Within optB88-vdW, Ba2CuAl2 [R-3m] is found to have a volume of 33 Å³/atom. BaPbTe$_{2}$ [R$\bar{3}$m, rhombohedral] was studied in PET-OMAD-S (machine-learned potential), where its shear modulus (Hill average) equals 17.11 GPa, its Young's modulus (Hill average) equals 44.04 GPa, its elastic constant C11 equals 55.94 GPa, its elastic constant C12 equals 18.33 GPa, its elastic constant C13 equals 28.82 GPa and its elastic constant C33 equals 46.07 GPa. Within HSEsol, Mg$_{3}$HgS$_{2}$Se$_{2}$ [R3m, rhombohedral] is found to have a computed smallest direct gap of 2.023 eV. LaAlO3 [P63/mmc] was studied in r2SCANh, where its computed smallest direct gap equals 4.870 eV. As measured, LaAlO3 (perovskite, R-3c) has a band gap of 5.6 eV. Within PBEsol, Cu$_{2}$GeSTe$_{2}$ [Cm, monoclinic] is found to have a volume of 23 Å³/atom. Within HSE06, Rb$_{2}$PdF$_{5}$ [P4/mmm, tetragonal] (-2.4% isotropic strain within the (100) plane) is found to have a computed band gap of 0.0 eV. Rb2NaInF6 [Fm-3m] was studied in HSE06, where its density equals 4.192 g/cm³, its mean distance to the nearest neighbour equals 2.304 Å, its lattice constant a equals 8.750 Å and its mean distance from the Na site to its 6 nearest neighbours equals 2.296 Å. In experiments on it, a = 8.674 Å (cubic elpasolite). Ga$_{6}$N$_{5}$As [P31m, trigonal] was studied in r2SCAN, where its volume equals 13 Å³/atom. Within r2SCAN+D3(BJ), Ca2AgAuCu2Si4 [C222] is found to have a density of states within about 0.4 eV of the Fermi level of 0.295 states/eV per atom and an energy of mixing from CaAgCuSi2 and CaAuCuSi2 in the I-4m2 structure of -0.110 meV/atom. SrPt2GaAl [I-4m2] was studied in MACE-MPA-0 (machine-learned potential), where its lowest optical phonon at the zone centre (negative if imaginary) equals 81.42 cm⁻¹. Within PBEsol, Nb$_{5}$Mo [Cmmm, orthorhombic] (-3.6% uniaxial deformation along [010]) (remark: without LO-TO splitting) is found to have a highest zone-center phonon of 243 cm-1. CdMgS$_{2}$ [Pmn2$_{1}$, orthorhombic] (-2.4% uniaxial deformation along [001]) was studied in HSE06, where its computed smallest direct gap equals 3.094 eV. Within LDA, ZnPbP2 [I-42d] (+2% biaxial strain in the (001) plane) is found to have an energy relative to the unstrained cell of 5.861 meV/atom and a mean in-plane stress, positive in tension of 1.988 GPa. Within rVV10, Cu$_{2}$S [C2/m, monoclinic] is found to have a density of 5.710 g/cm³ and a mean distance to the nearest neighbour of 2.316 Å. When Cu2S (phase not stated) is measured, the density is 5.8 g/cm³ (298 K). Within PBEsol, NiZrF$_{6}$ [Fm$\bar{3}$m, cubic] (+1.5% isotropic strain within the (001) plane) is found to have a lowest optical phonon at the zone centre (negative if imaginary) of 43.32 cm⁻¹. Within TM, La3Y3Zn3Al2Ga [Imm2] (remark: doubtful: it includes the strain energy of another functional's geometry) is found to have a formation energy of -0.4 eV/atom. HfNb$_{2}$TaN$_{4}$ [P3m1, trigonal] was studied in PBEsol, where its volume equals 11 Å³/atom. CrB [Cmcm, orthorhombic] (+1.2% [100]/[010] shear strain) was studied in SevenNet-l3i5 (machine-learned potential) (remark: without LO-TO splitting), where its highest zone-center phonon equals 792 cm-1. Au5In [R32] was studied in PBEsol, where its computed band gap equals 0.0 eV. Within mBJ, Sn$_{2}$Ge$_{2}$S$_{2}$TeSe [Pm, monoclinic] is found to have a computed smallest direct gap of 1.337 eV. Within HSEsol, GeSi$_{3}$C$_{3}$Sn [Cm, monoclinic] is found to have a hole mass (harmonic mean over directions) of 0.320 m_e. Within PET-MAD-S 1.6 (machine-learned potential), W$_{3}$MoC$_{4}$ [Amm2, orthorhombic] is found to have a volume of 11 Å³/atom. Eu$_{2}$AgMg [Amm2, orthorhombic] was studied in PBEsol (remark: without LO-TO splitting), where its highest zone-center phonon equals 217 cm-1. Within PBEsol, YCo$_{2}$Si$_{2}$ [I4/mmm, tetragonal] (using the YAu$_{2}$Si$_{2}$ cell parameters) is found to have a resistivity times mean free path, ρλ (mean over directions) of 12.24 10⁻¹⁶ Ω m², a resistivity times mean free path, ρλ (in the basal plane) of 13.12 10⁻¹⁶ Ω m² and a resistivity times mean free path, ρλ (along c) of 10.78 10⁻¹⁶ Ω m². TlCdBiCl$_{6}$ [P312, trigonal] was studied in HSE06, where its computed band gap equals 4.4 eV. Within HSE06, Zn$_{6}$S$_{3}$Se$_{2}$Te [R3m, rhombohedral] is found to have a computed band gap of 1.3 eV. Within PBEsol, Zr$_{4}$GaC$_{2}$S [P$\bar{6}$m2, hexagonal] is found to have a bulk modulus of 154 GPa. Within BLYP, Pt$_{2}$NiAl$_{3}$ [R3m, rhombohedral] (+0.5% isotropic strain within the (11$\bar{2}$0) plane) is found to have a density of states within about 0.2 eV of the Fermi level of 0.460 states/eV per atom. MoGeSi [I4mm, tetragonal] was studied in PBEsol, where its formation energy equals -0.4 eV/atom. Within r2SCAN, GaAl$_{4}$P$_{5}$ [I$\bar{4}$, tetragonal] (+1.6% isotropic strain within the (001) plane) is found to have an energy relative to the unstrained cell of 4.473 meV/atom and a mean in-plane stress, positive in tension of 2.190 GPa. Within r2SCAN+rVV10, Ge$_{2}$As$_{2}$Te$_{5}$ [P$\bar{3}$m1, trigonal] (-1.5% uniaxial deformation along [11$\bar{2}$0]) is found to have a volume of 27 Å³/atom. Within r2SCAN, RbMgSbI$_{6}$ [P312, trigonal] (4 GPa) is found to have a lowest optical phonon at the zone centre (negative if imaginary) of -25.54 cm⁻¹, a mean electronic relative permittivity of 4.925, a long-wavelength refractive index (mean over directions) of 2.219 and a birefringence (extraordinary less ordinary index) of -0.139.